Computed values

compound	case	functional	remark	ionization potential [eV]
MnAs2F12	neutral fluorine-site vacancy (site 2 of 6) in a sheet, 45-atom host supercell	HISS	doubtful	9.16